Crystal, Symmetry, Theory, P K-edge XLD [Mb], Bethe-Salpeter exciton binding energy E_b of the first P 1s absorption peak [eV]
K2P2S6, Immm, BSE on r²SCAN, 1.05, 1.3
HgMgSi2P4, I-4, BSE on r²SCAN, 0.07, -0.4
GaMg2PN4, Pc, BSE on r²SCAN, 0.21, 0.1
GaZnPS, R3m, BSE on r²SCAN, 0.15, -0.7
Zn2LaPN4, I-42m, BSE on r²SCAN, 0.10, -1.3
CeLi2P2, P-3m1, BSE on r²SCAN, 0.08, -0.1
luzonite-type Ga3InP4, -, BSE on r²SCAN, 0.00, -1.2